formula, symmetry, case, method, result
D03 Fe3Ga, Fm-3m, "In substituting for Fe (next to 4 Fe and 4 Ga), 1 in 24", r²SCAN, substitution energy 1.12 eV
Li2TlCl3, Immm, "(010) surface, 7.7 Å film", HSE, calculated smallest direct gap 4.446 eV